Computed values

When Ge-Ge bond oxidation by aqueous peracetic acid (Ge cluster model Ge(OH)$_2$F-GeH$_3$) (3 more waters included explicitly, 1 mol dm⁻³ etchant, oxidation proceeds stepwise) is calculated with ωB97M-V/SMD//B3LYP-D4 (remark: this method missed its lab check; probably too high, as this functional overestimates saddles with a long O-O bond; ωB97M-V's barriers for Ge and SiGe are far above those from measured etch rates), the gas-phase electronic term ΔE‡_gas of the Gibbs energy of activation at 25 °C is 12.6 kJ mol⁻¹, the continuum solvation contribution to the Gibbs energy of activation at 25 °C is 31.3 kJ mol⁻¹, the zero-point energy contribution to the Gibbs free energy of activation at 25 °C is 6.6 kJ mol⁻¹, the thermal correction to ΔH‡ at 25 °C (ZPE not included) is -1.2 kJ mol⁻¹ and the contribution of the entropy of activation to ΔG‡ at 25 °C (−TΔS‡) is 59.3 kJ mol⁻¹. We ran HSE06 hybrid DFT on O_i near the interfaces of the ZrO$_2$/SiO$_2$/Si(001) stack (0.2 Å into the amorphous SiO2 from interface 3, the second interface of SiO2 with ZrO2, bonded to 1 O + 2 Zr at charge 0, bonded to 2 Zr at charge -2) (remark: one site in one model; shallow levels aren't counted; the defect moves or rebonds away from this site; its depth differs with its charge) and found that its defect charge stable across the Si bandgap is -2 e. When a vacancy of C next to interstitial H in 4H-SiC (space group P63mc) (on the quasi-cubic site of C, net spin 1 μB at charge 0 and 0 μB at charge -1) is calculated with r2SCAN meta-GGA (remark: from an extrapolated curve; such barriers missed their lab check, and real ones can be far lower), the hole capture barrier E$_b$ (classical, CCD, initial charge state q = -1) is 1.75 eV. When gaseous SiOBr (name: bromooxosilicon) is calculated with G0W0@ωB97X-D3(BJ)//ωB97X-D3(BJ) (remark: not checked against measurements), the negative of the energy of occupied level 13 relative to vacuum, counted from the highest, degenerate levels grouped is 29.5 eV. We ran ωB97M-V/C-PCM//B3LYP-D4 on the transformation of H$_3$PO$_4$ + Sn(OH)$_3$(OSiF$_3$) into SiF$_3$(OP(O)(OH)$_2$) + Sn(OH)$_4$ with H2O as the solvent (1 M undissociated species in pure water, implicit solvent only) (remark: checked against only a few measurements) and found that its free energy of reaction ΔG$_r$ (T = 25 °C) is 25.1 kJ mol⁻¹. When the protolytic elimination of CH$_4$ from Ta(CH$_3$)$_3$Cl$_2$ + N$_2$H$_4$ to form Ta(NH$_2$NH)(CH$_3$)$_2$Cl$_2$ in the gas phase is calculated with ωB97X-D3(BJ), the activation entropy ΔS‡ at 298 K and 1 bar for the singlet pathway from isolated reactants is -206.6 J/(mol K) and the change in zero-point energy on going from the free reactants to the singlet transition state is 5.5 kJ mol⁻¹. When one N atom captured by the Al monovacancy in hexagonal vanadium aluminum carbide (space group P6$_3$/mmc) (N adjacent to 2 Al and 2 V) is calculated with r²SCAN+rVV10 on rescaled r²SCAN geometries (remark: not checked against measurements), the interstitial N–vacancy binding energy without zero-point correction (positive = attractive) is 0.23 eV and the zero-point-corrected vacancy binding energy E$_{bind}$ of interstitial N (ZPE from r2SCAN, positive when binding is favorable) is 0.25 eV. We ran HSE06 ΔSCF on r²SCAN geometries on the N–Be complex (N$_\text{B}$–Be$_\text{B}$) in h-boron nitride (at the measured lattice, charge -1, atom: N with 2 B at 1.40 Å and 1 Be at 1.54 Å, 1.5 Å from the defect) (remark: such values missed their lab check) and found that its change in nitrogen 1s binding energy from its perfect-crystal value is -2.48 eV. When an In atom (bonded to 5 O at 2.09 to 2.24 Å) in amorphous ternary oxide containing indium and zinc in a mole ratio of 2 to 1 (pristine, quenched model 5) is calculated with r²SCAN with semicore states (remark: such values missed their lab check, which had only other elements; a learned potential made the glass), the quadrupole coupling constant C_Q of ¹¹⁵In is 205 MHz. We ran HSE06 on r²SCAN geometries on an In atom (neighbours O at 2.10, 2.13, 2.15, 2.17 and 2.21 Å; nearest metal In at 3.20 Å; 4.49 Å from the defect) at an O vacancy with one H 2.9 Å away (charge 0; as H on metal; the missing O was bonded to 3 In; the metals nearest to the vacant site are In at 2.1 Å, In at 2.5 Å, In at 2.6 Å, Ga at 2.7 Å and Ga at 3.1 Å) in amorphous multicomponent oxide with In, Ga and Zn cations in a mole ratio of 2:1:3 (remark: not checked against measurements; a learned potential made the glass; the structure isn't a minimum in HSE06; it may ionize in a larger cell; this method's Ga and In couplings were 30 to 70% too small in two measured radicals; the isotropic part lacks core polarization; this form is never the stable one in HSE06) and found that its isotropic part of the ¹¹⁵In hyperfine tensor is 137 MHz, its smallest-magnitude eigenvalue of the In-115 hyperfine matrix is 136 MHz, its principal ¹¹⁵In hyperfine coupling constant of intermediate magnitude is 137 MHz and its principal hyperfine parameter A$_{ii}$ of ¹¹⁵In (largest in magnitude) is 139 MHz. We ran CCSD(T)//ωB97X-D3(BJ) on the gas-phase ligand exchange Ti(CH3)Cl3 + SiH2I2 → Ti(CH3)Cl2I + SiH2ClI (remark: not checked against measurements) and found that its reaction enthalpy ΔH$_r$ (298 K) is -3.7 kJ mol⁻¹. When the reaction Zn-O-H* + ZnEt2 → Zn-O-ZnEt* + C2H6 (next cycle's ligand exchange; following O-H* + ZnMe2 → O-ZnMe* + CH4 and then O-ZnMe* + H2O → O-Zn(OH)* + CH4; the grafted Zn is bonded to one O and one OH of the surface) on (101) face of α-cristobalite (SiO$_2$) bearing 4.9 single silanols (≡Si–OH) per square nanometre (slab area 1.63 nm² per cell) is calculated with r²SCAN+rVV10 (remark: the reference surface relaxed to a lower form), the TS bond length of the new H-C bond is 1.42 Å, the TS bond length of the new Zn-O bond is 2.13 Å, the TS bond length of the scissile O-H bond is 1.24 Å, the TS bond length of the scissile Zn-C bond is 2.15 Å and the lower bound on the imaginary frequency of the transition state is 1241 cm⁻¹.